{"formula": "an isolated pair of neutral Li and Re atoms", "case": "lowest electronic state found, relative to the separate atoms", "xc": "scalar-relativistic r²SCAN", "remark": "not checked against measurements", "pair interaction energy at an interatomic distance of 0.4 Å [eV]": 703.9, "pair interaction energy at an interatomic distance of 0.45 Å [eV]": 504.5, "pair interaction energy at an interatomic distance of 0.5 Å [eV]": 368.3, "pair interaction energy at an interatomic distance of 0.6 Å [eV]": 206.8}
{"formula": "free pair of neutral copper and rhodium atoms", "case": "lowest state found, E(AB) − E(A) − E(B)", "xc": "scalar-relativistic MP2", "remark": "not checked against measurements", "pair interaction energy at an interatomic distance of 1.4 Å [eV]": 16.59, "pair interaction energy at an interatomic distance of 1.5 Å [eV]": 9.356, "pair interaction energy at an interatomic distance of 1.6 Å [eV]": 4.910, "pair interaction energy at an interatomic distance of 1.8 Å [eV]": 0.918, "pair interaction energy at an interatomic distance of 2 Å [eV]": -1.109, "pair interaction energy at an interatomic distance of 2.2 Å [eV]": -1.802}
{"formula": "free pair of neutral helium and rhenium atoms", "case": "lowest state found, E(AB) − E(A) − E(B)", "xc": "scalar-relativistic ωB97M-V", "remark": "not checked against measurements", "pair interaction energy at an interatomic distance of 0.1 Å [eV]": 9245.7, "pair interaction energy at an interatomic distance of 0.125 Å [eV]": 6319.1, "pair interaction energy at an interatomic distance of 0.15 Å [eV]": 4514.4, "pair interaction energy at an interatomic distance of 0.2 Å [eV]": 2501.3, "pair interaction energy at an interatomic distance of 0.25 Å [eV]": 1518.4, "pair interaction energy at an interatomic distance of 0.3 Å [eV]": 992.6}
{"formula": "free pair of neutral neon and tantalum atoms", "case": "lowest state found, E(AB) − E(A) − E(B)", "xc": "scalar-relativistic ωB97M-V", "remark": "not checked against measurements", "pair interaction energy at an interatomic distance of 0.6 Å [eV]": 578.7, "pair interaction energy at an interatomic distance of 0.7 Å [eV]": 326.9}
{"formula": "an isolated pair of neutral Ag and Pb atoms", "case": "lowest electronic state found, relative to the separate atoms", "xc": "scalar-relativistic PBE0", "remark": "not checked against measurements; lacks spin-orbit coupling, which matters here", "pair interaction energy at an interatomic distance of 2 Å [eV]": 2.690, "pair interaction energy at an interatomic distance of 2.2 Å [eV]": -0.076, "pair interaction energy at an interatomic distance of 2.4 Å [eV]": -1.186}
{"formula": "free pair of neutral beryllium and mercury atoms", "case": "lowest state found, E(AB) − E(A) − E(B)", "xc": "scalar-relativistic LDA", "remark": "not checked against measurements", "pair interaction energy at an interatomic distance of 0.15 Å [eV]": 9237.7, "pair interaction energy at an interatomic distance of 0.2 Å [eV]": 5120.3, "pair interaction energy at an interatomic distance of 0.25 Å [eV]": 3158.7, "pair interaction energy at an interatomic distance of 0.3 Å [eV]": 2084.6, "pair interaction energy at an interatomic distance of 0.35 Å [eV]": 1425.1, "pair interaction energy at an interatomic distance of 0.4 Å [eV]": 999.5}
{"formula": "free pair of neutral sulfur and lanthanum atoms", "case": "lowest state found, E(AB) − E(A) − E(B)", "xc": "scalar-relativistic ωB97M-V", "remark": "not checked against measurements", "pair interaction energy at an interatomic distance of 0.6 Å [eV]": 905.3, "pair interaction energy at an interatomic distance of 0.7 Å [eV]": 543.3, "pair interaction energy at an interatomic distance of 0.8 Å [eV]": 349.7, "pair interaction energy at an interatomic distance of 0.9 Å [eV]": 236.4, "pair interaction energy at an interatomic distance of 1 Å [eV]": 160.6, "pair interaction energy at an interatomic distance of 1.1 Å [eV]": 108.9}
{"formula": "free pair of neutral silver and platinum atoms", "case": "lowest state found, E(AB) − E(A) − E(B)", "xc": "scalar-relativistic CCSD(T)", "remark": "not checked against measurements; lacks spin-orbit coupling, which matters here", "pair interaction energy at an interatomic distance of 1.8 Å [eV]": 6.188, "pair interaction energy at an interatomic distance of 2 Å [eV]": 0.896, "pair interaction energy at an interatomic distance of 2.2 Å [eV]": -1.232, "pair interaction energy at an interatomic distance of 2.4 Å [eV]": -2.047}
{"formula": "free pair of neutral gallium and xenon atoms", "case": "lowest state found, E(AB) − E(A) − E(B)", "xc": "scalar-relativistic LDA", "remark": "not checked against measurements", "pair interaction energy at an interatomic distance of 0.3 Å [eV]": 9934.2, "pair interaction energy at an interatomic distance of 0.35 Å [eV]": 6706.7, "pair interaction energy at an interatomic distance of 0.4 Å [eV]": 4715.5, "pair interaction energy at an interatomic distance of 0.45 Å [eV]": 3317.6, "pair interaction energy at an interatomic distance of 0.5 Å [eV]": 2386.2, "pair interaction energy at an interatomic distance of 0.6 Å [eV]": 1334.3}
{"formula": "free pair of neutral germanium and arsenic atoms", "case": "lowest state found, E(AB) − E(A) − E(B)", "xc": "scalar-relativistic ωB97M-V", "remark": "not checked against measurements", "pair interaction energy at an interatomic distance of 0.25 Å [eV]": 10705.6, "pair interaction energy at an interatomic distance of 0.3 Å [eV]": 7013.7, "pair interaction energy at an interatomic distance of 0.35 Å [eV]": 4633.5, "pair interaction energy at an interatomic distance of 0.4 Å [eV]": 3202.9, "pair interaction energy at an interatomic distance of 0.45 Å [eV]": 2301.7, "pair interaction energy at an interatomic distance of 0.5 Å [eV]": 1675.9}
{"formula": "free pair of neutral cesium and osmium atoms", "case": "lowest state found, E(AB) − E(A) − E(B)", "xc": "scalar-relativistic ωB97M-V", "remark": "not checked against measurements", "pair interaction energy at an interatomic distance of 0.9 Å [eV]": 521.8, "pair interaction energy at an interatomic distance of 1 Å [eV]": 331.0, "pair interaction energy at an interatomic distance of 1.1 Å [eV]": 211.5}
{"formula": "free pair of neutral oxygen and tantalum atoms", "case": "lowest state found, E(AB) − E(A) − E(B)", "xc": "scalar-relativistic CCSD(T)", "remark": "not checked against measurements; lacks spin-orbit coupling, which matters here", "pair interaction energy at an interatomic distance of 0.8 Å [eV]": 142.5, "pair interaction energy at an interatomic distance of 0.9 Å [eV]": 79.29, "pair interaction energy at an interatomic distance of 1 Å [eV]": 43.42, "pair interaction energy at an interatomic distance of 1.1 Å [eV]": 21.97, "pair interaction energy at an interatomic distance of 1.2 Å [eV]": 8.734, "pair interaction energy at an interatomic distance of 1.3 Å [eV]": 0.649}
{"formula": "free pair of neutral zinc and zirconium atoms", "case": "lowest state found, E(AB) − E(A) − E(B)", "xc": "scalar-relativistic r²SCAN", "remark": "not checked against measurements", "pair interaction energy at an interatomic distance of 0.3 Å [eV]": 7744.1, "pair interaction energy at an interatomic distance of 0.35 Å [eV]": 5201.4, "pair interaction energy at an interatomic distance of 0.4 Å [eV]": 3622.9, "pair interaction energy at an interatomic distance of 0.45 Å [eV]": 2578.2, "pair interaction energy at an interatomic distance of 0.5 Å [eV]": 1890.2, "pair interaction energy at an interatomic distance of 0.6 Å [eV]": 1046.2}
{"formula": "free pair of neutral iodine and osmium atoms", "case": "lowest state found, E(AB) − E(A) − E(B)", "xc": "scalar-relativistic r²SCAN", "remark": "not checked against measurements", "pair interaction energy at an interatomic distance of 0.9 Å [eV]": 504.3, "pair interaction energy at an interatomic distance of 1 Å [eV]": 320.8, "pair interaction energy at an interatomic distance of 1.1 Å [eV]": 206.7}
{"formula": "an isolated pair of neutral N and Cu atoms", "case": "lowest electronic state found, relative to the separate atoms", "xc": "scalar-relativistic CCSD(T)", "remark": "not checked against measurements", "pair interaction energy at an interatomic distance of 0.9 Å [eV]": 40.77, "pair interaction energy at an interatomic distance of 1 Å [eV]": 24.24, "pair interaction energy at an interatomic distance of 1.1 Å [eV]": 13.67, "pair interaction energy at an interatomic distance of 1.2 Å [eV]": 7.099, "pair interaction energy at an interatomic distance of 1.3 Å [eV]": 3.082, "pair interaction energy at an interatomic distance of 1.4 Å [eV]": 0.723}
{"formula": "free pair of neutral xenon and lanthanum atoms", "case": "lowest state found, E(AB) − E(A) − E(B)", "xc": "scalar-relativistic LDA", "remark": "not checked against measurements", "pair interaction energy at an interatomic distance of 0.35 Å [eV]": 10713.7, "pair interaction energy at an interatomic distance of 0.4 Å [eV]": 7390.0, "pair interaction energy at an interatomic distance of 0.45 Å [eV]": 5275.4, "pair interaction energy at an interatomic distance of 0.5 Å [eV]": 3798.4, "pair interaction energy at an interatomic distance of 0.6 Å [eV]": 2073.7, "pair interaction energy at an interatomic distance of 0.7 Å [eV]": 1259.3}